Calculated properties

Formula	Case	Theory	Remark	Total electron-impact ionization cross section at 15 eV [Å²]	Total electron-impact ionization cross section at 20 eV [Å²]	Total electron-impact ionization cross section at 30 eV [Å²]	Total electron-impact ionization cross section at 50 eV [Å²]	Total electron-impact ionization cross section at 70 eV [Å²]	Total electron-impact ionization cross section at 100 eV [Å²]
gaseous MnF4	name: manganese tetrafluoride	binary-encounter-Bethe (BEB) theory on G0W0 levels//ωB97X-D3(BJ)	not checked against measurements	0.0393	1.03	3.39	6.00	7.18	7.84